Computed values

With optB88-vdW//rev-vdW-DF2, we obtain for the reaction Ru(Me-amd)2* + O* → Ru(CH3NC(CH2)NCH3)(Me-amd)* + OH* on Ru(10-11) (Me-amd: N,N'-dimethylacetamidinate) (remark: this method puts whole depositions too far uphill) a ΔE of reaction with adsorbates at infinite separation of 0.18 eV.

Calculations on the reaction Ru(EtCp)2 → C14H17Ru* + H* (by C-H scission; Ru(EtCp)2 = bis(ethylcyclopentadienyl)ruthenium) at a full inhibitor layer of trimethoxy(propyl)silane (bound by Si(nPr)(OMe)3 → SiC5H13O2* + CH2O* + ½ H2; 2.0 per nm²) on clean Mo(110) (1.54 nm² of surface per supercell) with r2SCAN+rVV10 (remark: not checked against measurements) yield a ΔE_rxn (separated reactants → adsorbed products) of -0.57 eV.